Computed values

When ordered Sc$_{0.75}$Al$_{0.25}$N (Cmmm) is calculated with PBE, the Voigt–Reuss–Hill shear modulus is 149.5 GPa, the Hill-averaged Young's modulus is 360.0 GPa, the isotropic Poisson ratio (VRH) is 0.204, the longitudinal sound velocity v$_{l}$ (polycrystalline) is 9.817 km/s and the polycrystalline transverse sound velocity is 5.989 km/s. When ZrSiC$_{2}$ (P6$_{3}$mc) is calculated with SevenNet-0 (machine-learned potential), the Voigt–Reuss–Hill shear modulus is 64.59 GPa, the Hill-averaged Young's modulus is 174.3 GPa, the c$_{11}$ is 303.9 GPa, the c$_{12}$ is 148.1 GPa, the c$_{13}$ is 146.9 GPa and the c$_{33}$ is 250.2 GPa.